A neutral Te atom on Si's site in H-covered Si(001)-2×1, strained by −1.5% in its plane (2.29 nm² cell) was studied in r2SCAN+rVV10 (remark: this method missed its lab check), where its ΔE$_{seg}$ (ninth layer to top layer, H of that site removed as ½ H$_{2}$), negative if favourable equals -1.63 eV.